3C-SiC, N(i), 3C polytype, charge 0, spin 1/2, about C2v symmetry, nucleus: C with 4 Si at 1.90 to 1.92 Å, 3.08 Å from the atom with the most spin, mean of 2 alike
functional: HSE06
isotropic ¹³C hyperfine coupling a: 5.24 MHz
axial ¹³C hyperfine coupling b (A∥ = a + 2b): 1.04 MHz
net spin on the atom (in its Voronoi cell): 0.008 electrons
net s spin on the atom (in its PAW sphere): 0.001 electrons
net p spin on the atom (in its PAW sphere): 0.003 electrons